Simulation summary

We ran r²SCAN on the 180° DW on (100) in o-ZrO2 (Pca21) (tetragonal pattern kept, polar layers shifted by half a cell, -1% biaxial strain perpendicular to the polar axis) (remark: not checked against measurements) and found that its areal energy density of the domain wall is 384.7 mJ/m², its barrier for the whole wall to move one step, with oxygen staying in its cation tetrahedron is 4.1 mJ/m² and its difference in polarization between the two sides of the wall, O staying in its cation tetrahedron is 110.6 μC/cm2. We ran r2SCAN+rVV10 on the 180° domain wall on (21-30) in wurtzite ZnSe (an IDB* with a kink every 2½ cells, whose step moves those kinks, at +3% biaxial strain across the polar axis) (remark: not checked against measurements) and found that its areal energy density of the domain wall is 130.8 mJ/m², its domain-wall motion barrier per unit wall area is 70.1 mJ/m², its critical electric field for barrier-free rigid-wall translation at 0 K is 20 MV/cm and its polarization change across the domain wall is 109.5 μC/cm2. When the 180° DW on (100) in o-Hf0.5Zr0.5O2 (Pca21) (with the tetragonal pattern kept and the polar layers in register, cations ordered in planes that alternate along c, at +1% biaxial strain across the polar axis) is calculated with HSE06 on r2SCAN+rVV10 geometries (remark: not checked against measurements; the cell's two walls differ), the areal energy density of the domain wall is 171.7 mJ/m² and the barrier for the whole wall to move one step, with oxygen staying in its cation tetrahedron is 109.1 mJ/m². When the 180° DW on (010) in o-HfO2 (Pca21) (with the tetragonal pattern reversed and the polar layers in register, which is locally Pbca, strained across the polar axis by 0% along a and +3% along b) is calculated with r²SCAN (remark: not checked against measurements), the areal energy density of the domain wall is 0.0 mJ/m², the barrier for the whole wall to move one step, with oxygen staying in its cation tetrahedron is 580.1 mJ/m² and the difference in polarization between the two sides of the wall, O staying in its cation tetrahedron is 95.7 μC/cm2. We ran LDA on r2SCAN+rVV10 geometries on the 180° domain wall on (21-30) in wurtzite GaN (an IDB* with a kink every 2½ cells, whose step moves those kinks, at -2% biaxial strain across the polar axis) (remark: not checked against measurements) and found that its areal energy density of the domain wall is 448 mJ/m² and its domain-wall motion barrier per unit wall area is 253.7 mJ/m². We ran LDA on r2SCAN+rVV10 geometries on the 180° domain boundary on (10-10) in wurtzite ZnS (IDB*, zigzag orientation, biaxial strain ε = +4% in the plane normal to [0001]) (remark: not checked against measurements) and found that its areal energy density of the domain wall is 125.7 mJ/m² and its domain-wall motion barrier per unit wall area is 208.9 mJ/m². We ran r2SCAN+rVV10 on the 180° domain wall on (10-10) in wurtzite Al0.870B0.130N (the zigzag inversion boundary IDB*, one random arrangement of 216 sites) (remark: not checked against measurements) and found that its areal energy density of the domain wall is 240 mJ/m² and its mean areal energy barrier for flat-wall motion over one step is 501 mJ/m². We ran r²SCAN on the 180° domain boundary on (21-30) in wurtzite AlN (IDB* with kinks 2.5 u.c. apart, migration step = shift of the existing kinks) (remark: not checked against measurements) and found that its areal energy density of the domain wall is 278.4 mJ/m², its domain-wall motion barrier per unit wall area is 201.0 mJ/m² and its polarization change across the domain wall is 269.3 μC/cm2. We ran r2SCAN on r2SCAN+rVV10 geometries on the 180° domain boundary on (10-10) in wurtzite Al0.741Mg0.130Zr0.130N (zigzag inversion domain boundary (IDB*), single random configuration of 216 sites) (remark: not checked against measurements) and found that its areal energy density of the domain wall is 161 mJ/m² and its mean areal energy barrier for flat-wall motion over one step is 338 mJ/m². We ran GGA-PBEsol on the 180° domain boundary on (11-20) in wurtzite AlP (armchair IDB, ε_11 = ε_22 = +3% (3 = polar axis)) (remark: not checked against measurements) and found that its areal energy density of the domain wall is 182.1 mJ/m², its domain-wall motion barrier per unit wall area is 195.4 mJ/m² and its polarization change across the domain wall is 172.6 μC/cm2. When tetragonal PbTiO3 with a 180° domain wall parallel to (110) (-2% epitaxial strain, polar axis along the film normal) is calculated with GGA-PBEsol (remark: not checked against measurements), the areal energy density of the domain wall is 258 mJ/m², the domain-wall motion barrier per unit wall area is 410.8 mJ/m² and the polarization change across the domain wall is 240.1 μC/cm2. When the 180° DW on (010) in o-Zr0.944Ti0.056O2 (Pca21) (no phase flip of the tetragonal pattern, polar layers coincident across the wall, a single random decoration of 216 lattice sites) is calculated with PBEsol on r2SCAN+rVV10 geometries (remark: not checked against measurements; the walls aren't all flat), the areal energy density of the domain wall is 246 mJ/m².